Calculations on Sc4InN5 (Immm) with SevenNet-0 (machine-learned potential) yield a heat of formation of -1.52 eV per atom.